Calculated properties

Q: What does HSE06 give for aluminum(II) oxide (I4/mmm, no. 139)?
A: The calculated minimum direct band gap is 4.306 eV.

Q: What does PBEsol give for InGa4P2As3 (R3m)?
A: The calculated minimum direct band gap is 0.535 eV.